Calculated properties

Ca4N2S (Pnma), carriers: holes by HSE06 with spin-orbit coupling where it matters, averaged at 300 K, over all directions -> direction-averaged hole mass from HSE06 1.76 m_0
Cd4Te2SeS (I-42m) by HSE06 with spin-orbit coupling where it matters, averaged at 300 K, over all directions -> direction-averaged hole mass from HSE06 0.45 m_0
Be2Ge2AsP3 (C2), carriers: holes by HSE06 with spin-orbit coupling where it matters, averaged at 300 K, over all directions -> direction-averaged hole mass from HSE06 0.38 m_0
Ca5As4P4 (C2/m) by HSE06 with spin-orbit coupling where it matters, averaged at 300 K, over all directions -> direction-averaged hole mass from HSE06 0.69 m_0